r2SCAN gives interstitial F in a TiN(001)/m-HfO2(010)/TiN(001) stack with an excess of 7.5 O per nm² (distance to the outermost electrode plane 0.6 Å, interface 1, sheet density 9.4×10¹³ cm⁻²) (remark: one site in one model; includes a wider rearrangement of the stack; only its sign was checked against measurements) an electron barrier shift (positive for an increase in effective work function) of 0.16 eV.
RPBE on rescaled r²SCAN geometries predicts that vacancy-trapped chlorine in Pd (No. 225) (Cl neighboring 12 Pd, incl. vacancy formation, μ_Cl from HCl with H2 as product) (remark: not checked against measurements; run without spin, though r2SCAN would give the crystal moments) has an energy of solution ΔE_sol (ZPE not included) of 2.48 eV and a zero-point-corrected dissolution energy (zero-point term from r²SCAN) of 2.45 eV.
RPBE//rev-vdW-DF2 gives the CH2CH* fragmentation step giving CH2* + CH* on a CoSi(100) slab with an Co/Si mixed termination (remark: not checked against measurements) an energy change of the surface reaction, each species adsorbed on its own of 0.81 eV.
r²SCAN+rVV10 predicts that the tetragonal (P42/nmc) phase of HfO2 doped with Yb on 6.25% of cation sites, with 1.56% of the O sites vacant for charge compensation (unstressed, disorder represented by a single Hf30Yb2O63 quasirandom cell) has an average Bader charge of Yb of 2.24 e, an average Bader charge of Hf of 2.74 e and an average Bader charge of O of -1.37 e.
r²SCAN ΔSCF on r²SCAN+rVV10 geometries gives a Mg atom (bonded to 6 C, and to 2 O of the surface) of intact adsorbed MgCp2 on amorphous InGaZnO4 with 6.9 OH groups/nm² (surface coverage 0.86 nm⁻²) (remark: not checked against measurements; one small patch, and a learned potential made the glass; the surface is metastable, as it has a lower form; partly dissociated, with a bond stretched by over 18%; a bond of the surface opens) a core-level Mg 2p3/2 binding-energy shift (relative to Mg bonded to 10 C in gaseous MgCp2) of -1.36 eV, an initial-state part of the Mg 2p3/2 shift (relative to Mg bonded to 10 C in gaseous MgCp2) of -0.43 eV and a final-state (screening) part of the Mg 2p3/2 shift (relative to Mg bonded to 10 C in gaseous MgCp2) of -0.93 eV.
rev-vdW-DF2 with HSE06 band edges predicts that Si_{Zr} in ordered Hf0.5Zr0.5O2 (No. 65) (chemical potentials referenced to the elemental phases) (remark: not checked against measurements) has a defect formation enthalpy with the Fermi energy at midgap of 3.74 eV and a favoured charge state with the Fermi energy at the middle of the band gap of 0.00 e.
r2SCAN gives O_{i} in Pt2Al3 (No. 164) (remark: not checked against measurements) a defect formation energy relative to the lowest-energy O site at the Pt-rich limit where a native defect becomes spontaneous of 0.00 eV, a defect formation energy relative to the lowest-energy O site at the Al-rich limit where a native defect becomes spontaneous of 2.57 eV and a ΔEf relative to the most stable O site (midpoint chemical potentials) of 1.27 eV.
r²SCAN ΔSCF on r²SCAN+rVV10 geometries predicts that a C atom (bonded to 3 H and Si; one of 2 alike) of intact adsorbed SiMe2(NMe2)2 on hydroxylated monoclinic ZrO2(-111), with 4.5 bridging OH per nm² (coverage 0.75 per nm²) (remark: not checked against measurements; a bond of the surface opens) has a C 1s XPS chemical shift vs. C bonded to 3 H and one Si in gas-phase BDMADMS of -0.01 eV, an initial-state C 1s CLS (ref.: C bonded to 3 H and Si in gas-phase BDMADMS) of 0.91 eV and a final-state contribution to the C 1s binding-energy shift relative to C bonded to 3 H and Si in gas-phase SiMe2(NMe2)2 of -0.92 eV.
r²SCAN+rVV10 predicts that the reaction O-H* + Zr(NEtMe)4 → O-Zr(NEtMe)3* + HNEtMe (first ligand exchange) on alpha-cristobalite SiO2 (101) surface, single silanol coverage 4.9 /nm² (lateral cell area of 1.63 nm²) (remark: not checked against measurements; other bonds change too) has a reaction energy after desorption of the gaseous product, relative to the separated reactants of -2.84 eV, a ΔE_rxn from the separated reactants to the adsorbed products, prior to desorption of -3.15 eV and a desorption energy of the volatile product of 0.31 eV.
harmonic transition-state theory on optB88-vdW//rev-vdW-DF2 gives the reaction Ru(Me-amd)* → Ru* + Me-amd* on Ru(10-15) (Me-amd: N,N'-dimethylacetamidinate) (remark: the same calculation in rev-vdW-DF2 missed its lab check on barriers; no saddle was found on the path) a log10 kf(200 °C) in s⁻¹ of 11.4, a log10 kf(300 °C) in s⁻¹ of 11.8, a log10 kf(400 °C) in s⁻¹ of 12.2 and a log10 of the reverse rate constant in s⁻¹ at 300 °C, per site at unit coverages of 10.0.
transition-state theory on ωB97M-V//r²SCAN+rVV10 predicts that MoOF4 adsorbed on amorphous Al2O3 with 7.2 OH/nm² (slab cell with a surface area of 1.11 nm²) (remark: not checked against measurements; one patch of a glass that a learned potential made; the reference surface relaxed to a lower form; the slab has a lower form) has a molecular desorption activation energy from the local Arrhenius slope at 250 °C of 1.93 eV, a base-10 logarithm of the rate constant for desorption of the intact molecule in s⁻¹ at 150 °C of -5.5, a base-10 logarithm of the rate constant for desorption of the intact molecule in s⁻¹ at 250 °C of -1.0, a base-10 logarithm of the rate constant for desorption of the intact molecule in s⁻¹ at 350 °C of 1.9 and a base-10 logarithm of the rate constant for desorption of the intact molecule in s⁻¹ at 450 °C of 4.0.
harmonic transition-state theory on r²SCAN+rVV10//rev-vdW-DF2 predicts that the reaction MoF6* + H* → MoF5* + HF* on Si-terminated tetragonal MoSi2(112) precovered with 7.3 H per nm² (lateral cell area: 1.24 nm²) (remark: the same calculation in rev-vdW-DF2 missed its lab check on clean surfaces' barriers; the surface itself rearranges; the layer rearranges into a higher form than its reference, and a lower one may exist; a ligand has nearly left the adsorbed molecule; a lower path, on which other bonds change too, may exist; may be too fast, as any rise to the separated fragments isn't counted) has a log10(kf/s⁻¹) at 200 °C, per site at unit coverages of -12.7, a log10(kf/s⁻¹) at 300 °C, per site at unit coverages of -8.0 and a log10(kf/s⁻¹) at 400 °C, per site at unit coverages of -4.8.
r2SCAN gives a nearest-neighbor C_{O}–Ga_{i} pair in β-Ga2O3 (+3 charge state, on the gallium site coordinated by 4 O at 1.84 to 1.87 Å and the oxygen site coordinated by 3 Ga at 1.84 to 1.94 Å) a Bader charge on a single O atom at 2.7 Å from the defect centre of -1.16 e, a Bader charge on a single O atom at 3.0 Å from the defect centre of -1.30 e, a Bader charge on a single O atom at 3.2 Å from the defect centre of -1.30 e, a Bader charge on a single Ga atom at 3.2 Å from the defect centre of 1.82 e, a mean Bader charge per atom for 2 O atoms lying 3.5 Å from the defect center of -1.30 e and a Bader charge on a single Ga atom at 3.7 Å from the defect centre of 1.99 e.
r²SCAN+rVV10 gives the reaction Mo(PhEt)2 → C16H19Mo* + H* (by C-H scission; Mo(PhEt)2 = bis(ethylbenzene)molybdenum) at a full inhibitor layer of acetylacetone (enol) (bound by Hacac → C5H7O2* + ½ H2; 3.3 per nm²) on bare (110) face of molybdenum (slab cell with a surface area of 1.54 nm²) an atoms-in-molecules (AIM) charge of the reacting C atom at the transition state of -0.27 e and an atoms-in-molecules (AIM) charge of the reacting H atom at the transition state of -0.21 e.
ωB97M-V//r²SCAN+rVV10 gives the reaction La* + 3 F* + Zn(C2H5)2(g) → La vacancy + LaF2(C2H5)(g) + ZnF(C2H5)(g) at a top La atom (originally bonded to 9 F) on LaF3(0001) facet (A = 1.33 nm² per surface cell) (remark: r2SCAN+rVV10 missed its lab check on which materials etch) an energy change of the overall reaction per etched atom of 8.02 eV.
CCSD(T)//ωB97X-D3(BJ) gives gaseous RuO2(OH) (name: hydroxodioxoruthenium) (remark: not checked against measurements) a vertical ionization potential of 10.27 eV, an adiabatic ionization energy (AIE) of 9.84 eV, a vertical EA of 2.37 eV, an adiabatic electron affinity Eea of 2.84 eV and a vertical detachment energy of the anion of 2.94 eV.
B2GP-PLYP-D3(BJ)//ωB97X-D3(BJ) gives AlCl2(OCH2CF3)(g) dissociating to AlCl2(g) and OCH2CF3(g) (remark: not checked against measurements) a 0 K bond dissociation energy of 5.05 eV.
HSE06 on r²SCAN geometries gives an O atom (bonded to 2 Ga and 2 Zn; 3.16 Å from the defect) at an O vacancy holding one H (charge +1; as H on metal; the missing O was bonded to 1 Ga and 3 Zn; nearest metals Ga at 1.8 Å, Zn at 1.9 Å, Zn at 2.4 Å, Zn at 3.0 Å and Zn at 3.2 Å) in amorphous GaZnO_x (Ga/Zn = 1/2) (remark: such values missed their lab check; a learned potential made the glass) a NQCC C_Q for ¹⁷O of -1.98 MHz.
ωB97M-V//ωB97X-D3(BJ) gives the gas-phase reaction Hf(CH3O)(MeCp)2(CH3) + Si(NH2)4 → Hf(CH3O)(MeCp)2(NH2) + Si(CH3)(NH2)3 (second reactant: a molecular model of an amino group; surface modeled: silicon nitride) (remark: another of the model's groups binds in the highest saddle, which may lie too low) a quantum tunnelling correction factor at 100 °C from the Eckart model for the highest transition state of 1, a quantum tunnelling correction factor at 200 °C from the Eckart model for the highest transition state of 1, a quantum tunnelling correction factor at 300 °C from the Eckart model for the highest transition state of 1 and a quantum tunnelling correction factor at 400 °C from the Eckart model for the highest transition state of 1.
harmonic transition-state theory on rev-vdW-DF2 predicts that the reaction MoBr* → Mo* + Br* on Mo/N-terminated β-Mo2N(001) (remark: this method missed its lab check on barriers) has a log10 kf(200 °C) in s⁻¹ of 8.6, a log10 kf(300 °C) in s⁻¹ of 9.3, a log10 kf(400 °C) in s⁻¹ of 9.8 and a log10 of the reverse rate constant in s⁻¹ at 300 °C, per site at unit coverages of 10.4.
HSE06 gives Ge_{N} in beta-Si3N4 (No. 176) (charge +2, spin 1/2, on the N site with 3 Si at a mean 1.73 Å, about C1 symmetry, nucleus: Si with 3 N at 1.68 to 1.70 Å and 1 Ge at 2.35 Å, 2.35 Å from the atom with the most spin) (remark: this charge is never the stable one) a Voronoi spin population of the atom of 0.153 electrons, a s-orbital spin population in the atom's PAW sphere of 0.007 electrons, a PAW-sphere p spin population of the atom of 0.043 electrons and an atomic d spin population ρd (PAW sphere) of 0.029 electrons.
r²SCAN+rVV10 gives a free-standing (100) slab of antipolar orthorhombic (Pbca) HfO2 with 6 cation layers (H2O adsorbed on both surfaces at 3 per 26 Å² each, indexed to lattice parameters 10.0, 5.2 and 5.0 Å) (remark: not checked against measurements) a percent change in the distance between cation planes 1 and 2 with respect to the bulk (counting inward from each surface and averaging the two) of -0.2 %, a percent change in the distance between cation planes 2 and 3 with respect to the bulk (counting inward from each surface and averaging the two) of -0.1 % and a percent change in the distance between cation planes 3 and 4 with respect to the bulk (counting inward from each surface and averaging the two) of 0.1 %.
r2SCAN predicts that a Zn atom (neighbours O at 1.95, 1.99, 2.01 and 2.03 Å; nearest metal In at 3.09 Å) in amorphous In-Ga-Zn oxide (In:Ga:Zn = 4:1:1) (defect-free, quenched sample 2) (remark: not checked against measurements; a learned potential made the glass) has a Zn 1s binding energy shift in the initial-state approximation, relative to the Zn mean in the pristine film of 0.14 eV.
r²SCAN with a full core hole gives an O atom (neighbours Ga at 1.85 Å (which has 4 O), In at 2.14 Å (4 O), Zn at 2.14 Å (4 O), Zn at 2.16 Å (5 O); 2.4 Å from the defect) at an O vacancy (charge +2; the missing O was bonded to 1 In, 1 Ga and 2 Zn; nearest metals In at 2.4 Å, Zn at 2.5 Å, Zn at 2.8 Å, Ga at 3.0 Å and Ga at 3.3 Å) in amorphous multicomponent oxide with In, Ga and Zn cations in a mole ratio of 1:3:2 (broadening of 1 eV, energy axis shifted so the ZnO peak matches experiment) (remark: not checked against measurements; a learned potential made the glass) an oxygen K-edge photoabsorption cross section at peak 1 of 4 of 1.33 Mb, an oxygen K-edge photoabsorption cross section at peak 2 of 4 of 0.98 Mb, an oxygen K-edge X-ray absorption cross section at peak 3 of 4 of 0.45 Mb and an O K-edge absorption cross section at the 4th of 4 peaks of 0.36 Mb.